{"formula": "HfNbFe3Rh", "sg": "R3m", "case": "element: Fe, hole: whole", "xc": "r2SCAN, with a whole hole", "remark": "may be 1 to 2 eV off in a magnet with no gap", "first inflection of the Fe K edge with a whole hole [eV]": 7117.5, "first peak of the Fe K edge with a whole hole [eV]": 7130.2, "tallest peak of the Fe K edge with a whole hole [eV]": 7130.2}